Q: What does DFT-HSE06 give for a near-interfacial As-centered dangling bond (back-bond atoms: 2 Ga) in Al2O3-covered, As-terminated GaAs(001) (0.7 Å into the GaAs from interface 1, the upper As-terminated (001) face of GaAs against Al2O3, total charge 0, reaction: among the atoms of As• + HCl, a step that breaks Cl-H and forms As-H and Al-Cl) (remark: one path at one site in one model; a more direct path may be much lower; not checked against measurements)?
A: The ΔE_TS vs. DB⁰ + HCl(g) is 0.98 eV.